| compound | space group | functional | result |
|---|---|---|---|
| intermetallic CoNi5Ga2 | Pbam | r²SCAN | mean atoms-in-molecules (AIM) basin volume for Co 10.9 Å^3; mean atoms-in-molecules (AIM) basin volume for Ni 11.3 Å^3; mean atoms-in-molecules (AIM) basin volume for Ga 11.1 Å^3 |
| intermetallic Cu3Ag | P21/m | r²SCAN | mean atoms-in-molecules (AIM) basin volume for Cu 12.0 Å^3; mean atoms-in-molecules (AIM) basin volume for Ag 16.0 Å^3 |
| SrAlSn3 | I4mm | r²SCAN | mean atoms-in-molecules (AIM) basin volume for Sr 22.2 Å^3; mean atoms-in-molecules (AIM) basin volume for Al 15.8 Å^3; mean atoms-in-molecules (AIM) basin volume for Sn 35.2 Å^3 |
| intermetallic LaIr2Sn4 | Pnma | r²SCAN | mean atoms-in-molecules (AIM) basin volume for La 21.4 Å^3; mean atoms-in-molecules (AIM) basin volume for Ir 24.4 Å^3; mean atoms-in-molecules (AIM) basin volume for Sn 20.6 Å^3 |
| BiLa3PN | P21/m | r2SCAN+rVV10 | mean atoms-in-molecules (AIM) basin volume for La 25.5 Å^3; mean atoms-in-molecules (AIM) basin volume for Bi 56.2 Å^3; mean atoms-in-molecules (AIM) basin volume for P 34.0 Å^3; mean atoms-in-molecules (AIM) basin volume for N 17.1 Å^3 |
| intermetallic TiNb | P21/m | r²SCAN | mean atoms-in-molecules (AIM) basin volume for Ti 13.4 Å^3; mean atoms-in-molecules (AIM) basin volume for Nb 21.8 Å^3 |
| ordered Ag3In0.5Ga0.5 | R-3 | r²SCAN | mean atoms-in-molecules (AIM) basin volume for Ag 18.5 Å^3; mean atoms-in-molecules (AIM) basin volume for In 19.2 Å^3; mean atoms-in-molecules (AIM) basin volume for Ga 16.9 Å^3 |
| SO2F2 | P41212 | r2SCAN+rVV10 | mean atoms-in-molecules (AIM) basin volume for S 3.7 Å^3; mean atoms-in-molecules (AIM) basin volume for O 18.0 Å^3; mean atoms-in-molecules (AIM) basin volume for F 15.1 Å^3 |
| La4SiTe3 | I4/mmm | r2SCAN+rVV10 | mean atoms-in-molecules (AIM) basin volume for La 24.6 Å^3; mean atoms-in-molecules (AIM) basin volume for Si 39.8 Å^3; mean atoms-in-molecules (AIM) basin volume for Te 42.0 Å^3 |
| Ca2HfIr4Ge3 | P-4m2 | r²SCAN | mean atoms-in-molecules (AIM) basin volume for Ca 13.2 Å^3; mean atoms-in-molecules (AIM) basin volume for Hf 14.1 Å^3; mean atoms-in-molecules (AIM) basin volume for Ir 24.5 Å^3; mean atoms-in-molecules (AIM) basin volume for Ge 16.2 Å^3 |
| intermetallic Ba2MgAg4Al3 | P-4m2 | r²SCAN | mean atoms-in-molecules (AIM) basin volume for Ba 27.4 Å^3; mean atoms-in-molecules (AIM) basin volume for Mg 9.1 Å^3; mean atoms-in-molecules (AIM) basin volume for Ag 31.4 Å^3; mean atoms-in-molecules (AIM) basin volume for Al 17.9 Å^3 |
| cesium rubidium gold sulfide Cs3RbAu6S5 | P31m | r2SCAN+rVV10 | mean atoms-in-molecules (AIM) basin volume for Cs 35.9 Å^3; mean atoms-in-molecules (AIM) basin volume for Rb 30.7 Å^3; mean atoms-in-molecules (AIM) basin volume for Au 30.5 Å^3; mean atoms-in-molecules (AIM) basin volume for S 28.7 Å^3 |
| C20H20AsF6O4S8 | P-1 | r2SCAN+rVV10 | mean atoms-in-molecules (AIM) basin volume for C 8.9 Å^3; mean atoms-in-molecules (AIM) basin volume for H 6.1 Å^3; mean atoms-in-molecules (AIM) basin volume for As 5.0 Å^3; mean atoms-in-molecules (AIM) basin volume for O 13.9 Å^3; mean atoms-in-molecules (AIM) basin volume for S 23.2 Å^3; mean atoms-in-molecules (AIM) basin volume for F 14.9 Å^3 |
| intermetallic Sc2HfNi3 | Cmmm | r²SCAN | mean atoms-in-molecules (AIM) basin volume for Sc 11.0 Å^3; mean atoms-in-molecules (AIM) basin volume for Hf 14.0 Å^3; mean atoms-in-molecules (AIM) basin volume for Ni 19.5 Å^3 |
| intermetallic Ti6ZnAl3 | P21/m | r²SCAN | mean atoms-in-molecules (AIM) basin volume for Ti 14.0 Å^3; mean atoms-in-molecules (AIM) basin volume for Zn 18.9 Å^3; mean atoms-in-molecules (AIM) basin volume for Al 20.1 Å^3 |
| RhPbH2F8 | C2/m | r2SCAN+rVV10 | mean atoms-in-molecules (AIM) basin volume for Pb 22.5 Å^3; mean atoms-in-molecules (AIM) basin volume for Rh 10.5 Å^3; mean atoms-in-molecules (AIM) basin volume for H 0.9 Å^3; mean atoms-in-molecules (AIM) basin volume for F 14.3 Å^3 |